DFT results

We ran r2SCAN+rVV10 on the etch step (*NH)2(*O)Si(OH) + H2O(g) + H2O(g) → (*NH)(*O)Si(OH)2 + *NH2 + H2O(g) (H2O breaking the Si-N back bond, with a second H2O as the proton's relay) on amorphous Si2N2O surface bearing 1.7 NH2 groups, 3.4 OH groups and 3.4 NH groups per square nanometer (at the Si atom initially bonded to two O (1.62, 1.66 Å) and two N (1.70, 1.73 Å), 1.73 Å bond cleaved, 1.18 nm² surface cell) (remark: one patch of a glass that a learned potential made; one site of one small amorphous model; the surface is metastable, as it has a lower form) and found that its energy of the highest occupied state of the initial slab, referenced to vacuum is -5.58 eV and its slab conduction band minimum (CBM) including surface states, relative to vacuum, before reaction is -1.15 eV.
When the etch step (*Si)2(*SiF)SiF + CF3(g) → (*Si)(*SiF)SiF(CF3) + *Si• (CF3• breaking the Si-Si back bond) on F-Si(100) surface (2×1, 1 F on each dimer atom) (in-plane cell area of 1.18 nm²) is calculated with r2SCAN+rVV10 (remark: its k-points omit Γ, so the gap may be too wide), the energy of the highest occupied state of the initial slab, referenced to vacuum is -6.77 eV and the slab conduction band minimum (CBM) including surface states, relative to vacuum, before reaction is -5.34 eV.
When the etch step *NH2 + *NH → *N + NH3(g) (NH3 forming from NH2 and a neighbouring NH; once the site has reacted with 3 HBr) on bare β-Si3N4(0001) (1.50 nm² cell) is calculated with r2SCAN+rVV10 (remark: the initial surface may have a lower form; the surface is metastable, as it has a lower form), the energy of the highest occupied state of the initial slab, referenced to vacuum is -5.95 eV and the slab conduction band minimum (CBM) including surface states, relative to vacuum, before reaction is -3.51 eV.
We ran r2SCAN+rVV10 on the reaction O-H* + GeCl4 + MeNH2 → O-GeCl3* + MeNH2·HCl (first ligand exchange) on α-cristobalite SiO2(101) with 4.9 single silanols per nm² (1.63 nm² cell) and found that its energy of the slab's highest occupied state with respect to vacuum prior to reaction is -8.31 eV, its lowest unoccupied orbital energy of the unreacted slab on the vacuum scale is -1.60 eV, its ε_HOMO of the product slab relative to the vacuum level after removal of any volatile product is -8.01 eV and its vacuum-referenced LUMO level of the slab after the step and desorption of any gaseous product is -3.17 eV.
When the reaction O-H* + TiBr4 → O-TiBr3* + HBr (first ligand exchange) on hydroxylated α-Al2O3(0001) (15.3 bridging OH nm⁻²) (simulation cell of area 1.37 nm²) is calculated with r2SCAN+rVV10, the energy of the slab's highest occupied state with respect to vacuum prior to reaction is -5.57 eV, the lowest unoccupied orbital energy of the unreacted slab on the vacuum scale is -0.60 eV, the ε_HOMO of the product slab relative to the vacuum level after removal of any volatile product is -6.88 eV and the vacuum-referenced LUMO level of the slab after the step and desorption of any gaseous product is -4.40 eV.
When the reaction I* + H* → HI(g) (recombinative desorption) at neighbouring atoms of two dimers in one row (Si-I and Ge-H) on (2×1)-reconstructed Si(001) slab with the remaining surface sites capped by H atoms (simulation cell of area 2.36 nm²) is calculated with r2SCAN+rVV10 (remark: its k-points omit Γ, so the gap may be too wide), the energy of the slab's highest occupied state with respect to vacuum prior to reaction is -5.47 eV, the lowest unoccupied orbital energy of the unreacted slab on the vacuum scale is -3.50 eV, the ε_HOMO of the product slab relative to the vacuum level after removal of any volatile product is -5.12 eV and the vacuum-referenced LUMO level of the slab after the step and desorption of any gaseous product is -4.07 eV.
When the etch step *Zn + *OH + HF(g) → *Zn-F + H2O(g) (HF turning OH into H2O) on hydroxylated wurtzite ZnO(10-10), with 3.0 terminal OH, 3.0 bridging OH and 3.0 H2O per nm² (in-plane cell area of 1.34 nm²) is calculated with r2SCAN+rVV10, the position of the slab's highest occupied electronic level after the step and loss of any gaseous product (vacuum level set to zero) is -6.13 eV, the vacuum-referenced energy of the slab's lowest unoccupied state after reaction and desorption of any volatile product is -4.36 eV and the change in perpendicular dipole moment per cell from the starting surface to the end of the step (positive towards the vacuum, any evolved gas removed) is -0.21 e Å.
We ran r2SCAN+rVV10 on the reaction O-H* + O-BCl2* → (O)2BCl* + HCl (later ligand exchange; following O-H* + BCl3 → O-BCl2* + HCl; the grafted B is bonded to two O of the surface) on (001) surface of monoclinic HfO2, hydroxylated with 7.6 bridging OH per nm² (simulation cell of area 1.06 nm²) and found that its ε_HOMO of the product slab relative to the vacuum level after removal of any volatile product is -7.13 eV, its vacuum-referenced LUMO level of the slab after the step and desorption of any gaseous product is -2.44 eV and its net change over the step in the simulation cell's out-of-plane dipole (positive outwards, initial surface to final surface, any gas-phase product removed) is 0.35 e Å.
When the etch step (*Ge)2(*GeH)Ge(OH) + HF(g) + HF(g) → (*Ge)2GeF(OH) + *GeH2 + HF(g) (HF breaking the Ge-Ge dimer bond, with a second HF as the proton's relay) on (OH + H)/Ge(100)-(2×1) (one pair on each dimer, every OH on the same side of the row) (at the Ge whose 2.51 Å bond ruptures, initially bound to O at 1.80 Å and to Ge at 2.44, 2.45 and 2.51 Å, lateral cell area 1.28 nm²) is calculated with r2SCAN+rVV10 (remark: its k-points omit Γ, so the gap may be too wide), the energy of the highest occupied state of the initial slab, referenced to vacuum is -5.08 eV, the slab conduction band minimum (CBM) including surface states, relative to vacuum, before reaction is -3.68 eV, the position of the slab's highest occupied electronic level after the step and loss of any gaseous product (vacuum level set to zero) is -5.11 eV and the vacuum-referenced energy of the slab's lowest unoccupied state after reaction and desorption of any volatile product is -3.64 eV.